RPBE//r2SCAN+rVV10 predicts that the reaction O-H* + O-Ti(C5Me5)(OMe)2* → (O)2Ti(C5Me5)(OMe)* + MeOH (later ligand exchange; following O-H* + Ti(C5Me5)(OMe)3 → O-Ti(C5Me5)(OMe)2* + MeOH; the grafted Ti is bonded to one O of the surface) on a-SiO2 (4.1 OH/nm²) (computational cell spanning 1.45 nm^2) (remark: r2SCAN+rVV10 missed its lab check on barriers; may be largely strain; one patch of a glass that a learned potential made) has an activation energy E_a of 1.29 eV and a reverse activation energy relative to the adsorbed products of 0.12 eV.
HSE06 ΔSCF on r2SCAN+rVV10 geometries predicts that a Si atom (bonded to 3 Cl and Si; one of 2 alike) of intact adsorbed Si2Cl6 on clean (101) face of TiO2 in the anatase structure (θ = 0.86 nm⁻²) (remark: its lab check passed, but had no case like this; at best metastable, as a reacted form is lower) has a Si 2p3/2 core ionization energy (relative to the vacuum level of the surface with no adsorbate, calibrated using one experimental peak) of 108.93 eV.
binary-encounter-Bethe (BEB) theory on G0W0 levels//ωB97X-D3(BJ) gives gaseous Si(iPr)Cl3 (name: trichloro(isopropyl)silane) (remark: not checked against measurements) a Maxwellian EII rate coefficient at kT_e = 2 eV of 3.1e-16 m³/s, a Maxwellian EII rate coefficient at kT_e = 3 eV of 3.3e-15 m³/s, a Maxwellian EII rate coefficient at kT_e = 5 eV of 2.5e-14 m³/s and a Maxwellian EII rate coefficient at kT_e = 10 eV of 1.4e-13 m³/s.
r²SCAN predicts that Br trapped at a vacancy of Ta in TaC in Fm-3m (Br next to 5 Ta and 9 C, host C displaced off the lattice sites) (remark: not checked against measurements; the small cell strains the interstitial, raising its energy) has a binding energy E_b between the vacancy and the Br interstitial (zero-point vibrations omitted, positive if binding is favourable) of 4.85 eV and a binding energy E_b between the vacancy and the Br interstitial (zero-point vibrations included, positive if binding is favourable) of 4.86 eV.